Computed values

MoCrLaCaO6 (space group Pc) was studied in r2SCAN+U, where its maximum on-site magnetic moment equals 2.34 Bohr magnetons, its spontaneous magnetization equals 0.10 T and its min(E_non-FM) − EFM equals -63 meV per magnetic atom. sarcopside-type Ni3(PO4)2 (space group P21/c) was studied in r2SCAN+U+rVV10, where its K0 equals 117 GPa. Within DFT-r2SCAN, CuSbTe (space group Pbcn) is found to have a modulus of rigidity (G) of 24 GPa and a Young's modulus E of 61.4 GPa. Within r2SCAN+DMFT at 600 K, paramagnetic, TaZrN (space group P4/nmm) is found to have a mass enhancement m*/m from DFT+DMFT of 1.04, a DMFT Sommerfeld coefficient Cel/T per formula unit of 3.6 mJ/(mol K²), a DMFT local moment μ_loc (instantaneous) of 1.645 Bohr magnetons and a computed paramagnetic-phase band gap from dynamical mean-field theory of 0.0 eV. Within HSEsol, CdAsP (space group I2_12_12_1) is found to have a volume of 23 Å^3/atom. Within DFT-r2SCAN, Y3O (space group R-3c) is found to have an enthalpy of formation of -1.5 eV atom⁻¹. Pt2Te3 (space group R-3m) was studied in optB86b-vdW, where its ρ_calc equals 10.64 g/cc, its energy relative to competing phases equals -2 meV/atom and its DOS(EF) equals 0.29 per eV per atom. Within diffusion Monte Carlo on cohesion (with LDA's fixed nodes), Ba2MgTeO6 (space group Fm-3m) is found to have a diffusion Monte Carlo cohesive energy of 4.78 eV atom⁻¹. MgCd3S4 (space group P-43m) was studied in r2SCAN+rVV10, where its modulus of rigidity (G) equals 17 GPa and its Young's modulus E equals 47 GPa. MnFeAl (space group P4/nmm) was studied in r2SCAN+DMFT at 600 K with a fixed double counting, paramagnetic, where its computed paramagnetic-phase band gap from dynamical mean-field theory equals 0.0 eV, its largest instantaneous local magnetic moment along one axis from DMFT equals 2.61 Bohr magnetons and its largest long-lived local moment along one axis in paramagnetic DMFT equals 1.64 Bohr magnetons. SbAs3Te6 (space group Cm) (light: sun, lifetime: 1, gap: HSE06, bands: semilocal, shift: 0.19) was studied in HSE06, with r2SCAN's spin-orbit correction and a shift set by hand (remark: with an input set by hand), where its computed energy gap of the cell's light-absorbing material equals 0.75 eV. Within DFT-HSE06, Hg3CdTe4 (space group P-43m) (remark: without spin-orbit coupling) is found to have a computed VBM–CBM gap of 0.3 eV. Ti8O13 (space group R-3) was studied in spin-polarised G₀W₀@HSE06 (with PBEsol+U's spin-orbit coupling added), where its splitting between majority- and minority-spin CBMs (HSE06-based G0W0, SOC included) equals 0.00 eV, its HSE06+G0W0 band gap with spin-orbit coupling equals 2.02 eV and its HSE06+G0W0+SOC energy of the lowest empty d level relative to the conduction band minimum equals 0.00 eV. Sn2PtNi (space group P-3m1) was studied in DFT-r2SCAN, where its modulus of rigidity (G) equals 53 GPa and its Young's modulus E equals 140 GPa. Be3BaO4 (space group P-62c) was studied in DFT-r2SCAN, where its modulus of rigidity (G) equals 82 GPa and its Young's modulus E equals 207 GPa. Within r2SCAN+rVV10, Cs2SiCl6 (space group Fm-3m) is found to have a K0 of 16 GPa. Within DFT-r2SCAN, Cu12Ni5Ca2 (space group R-3m) is found to have an enthalpy of formation of -0.1 eV atom⁻¹. cubic germanium(II) telluride (temperature: 1200) was studied in PET-MAD, by classical dynamics, where its average linear CTE (300–1200 K, MD with a universal MLIP) equals 25.6 ppm/K. Within r2SCAN+D4, diphosphorus tetrabromide (space group P-1) is found to have a ρ_calc of 3.34 g/cc and an energy relative to competing phases of 18 meV/atom. Within r2SCAN+U, double perovskite MoMnBa2O6 is found to have a modulus of rigidity (G) of 68 GPa and a Young's modulus E of 175 GPa. Within DFT-r2SCAN, Th3Ni2B2C3 (space group I4/mmm) is found to have a magnetization M of 0.0 μ_B/atom. Within DFT-HSE06, V3TiO9 (space group Cc) is found to have an enthalpy of formation of -2.6 eV atom⁻¹. Within DFT-HSE06, TiMoN2 (space group Pmmn) is found to have a computed VBM–CBM gap of 0.0 eV. NaCu(SO4)F (space group C2/c) was studied in r2SCAN+U, where its modulus of rigidity (G) equals 27 GPa and its Young's modulus E equals 70 GPa.